Calculated properties

Compound  Space group  System  Theory  Remark  CBM effective mass [m_e]
ZrSi4GeN8  I-4  -  LDA  -  0.55
WMoSe2Te2  P3m1  +6.75% shear strain between [11-20] and [0001]  PBE+D3(BJ)  doubtful: the differences between the cells may be largely numerical noise or rounding  0.48
Ga3Al3Sb3Bi2As  Cm  external pressure of 1.5 GPa  LDA  doubtful  0.15
CuSbS2  Pnma  sheared by +3.6% between the [100] and [001] axes  GGA-PBEsol  -  0.62
BaSnTi2O6  Amm2  -  r²SCAN  -  0.96
La4O3S3  P2/m  at 4.5 GPa  GGA-PBEsol  -  0.82
AlB2N3  Fmm2  -  rev-vdW-DF2  -  0.50
GeSi2O6  C222  -  LDA  -  0.54
Zn2NBr  P3m1  -  r2SCAN+D4  -  0.11
Ti2N2O  Cmc21  -3% biaxial strain in the (100) plane, other dimensions held  rSCAN  -  1.30
Zn5S3SeTe  C222  -  vdW-DF-cx  -  0.13
LuGaO3  C2/m  -  GGA-PBE  -  0.34